Compound	Theory	Remark	Result
gas-phase reaction MoO2Et2 → MoO2HEt + C2H4	CCSD(T)//PBE0-D3(BJ)	not checked against measurements	molar enthalpy of reaction, Δ_rH_m, at 298 K 117.9 kJ/mol
the gas-phase reaction AlH2Et → AlH + C2H6	PBE0-D3(BJ)	not checked against measurements	molar enthalpy of reaction, Δ_rH_m, at 298 K 106.8 kJ/mol; reaction entropy at a temperature of 298 K and a pressure of 1 bar 111 J/(mol K)
gas-phase reaction Sn(iPr)(NMe2)3 + H2O → Sn(iPr)(NMe2)2(OH) + HNMe2	CCSD(T)//PBE0-D3(BJ)	not checked against measurements	molar enthalpy of reaction, Δ_rH_m, at 298 K -23.0 kJ/mol
the gas-phase reaction SiCl3OCH(CH2N(CH3)2)(CH3) → CH3N(CH3)CH2C(CH3)O + SiHCl3	rev-vdW-DF2//PBE0-D3(BJ)	not checked against measurements	298 K enthalpy of reaction 159.4 kJ/mol
gas-phase reaction N2O → N2 + O	r²SCAN+rVV10//PBE0-D3(BJ)	not checked against measurements	298 K enthalpy of reaction 222.8 kJ/mol
gas-phase reaction ZrH4 + H2O → ZrH3(OH) + H2	ωB97M-V//PBE0-D3(BJ)	not checked against measurements	molar enthalpy of reaction, Δ_rH_m, at 298 K -202.0 kJ/mol; ΔG (298 K, 1 bar) -199 kJ/mol; ΔG (500 K, 1 bar) -198 kJ/mol; ΔG (700 K, 1 bar) -199 kJ/mol
gas-phase silylation Ru(C2H5)Cp(CO)2 + SiH4 → Ru(SiH3)Cp(CO)2 + C2H6	r²SCAN-D4//ωB97X-D3(BJ)	not checked against measurements	H(products) − H(reactants) at 298 K -121.7 kJ/mol
gas-phase reaction BMe2Et → BHMe2 + C2H4	ωB97M(2)//PBE0-D3(BJ)	not checked against measurements	molar enthalpy of reaction, Δ_rH_m, at 298 K 138.7 kJ/mol